Task: estimate the DFT (PBEsol) result for Bi substituting for Ta in TaPd2 [Immm] (1 in 9).
Answer: density of states within about 0.4 eV of the Fermi level 0.627 states/eV per atom

Q: What does r2SCAN meta-GGA give for Pd12AuSn3 [P4/mmm]?
A: The density of states within about 0.4 eV of the Fermi level is 0.667 states/eV per atom.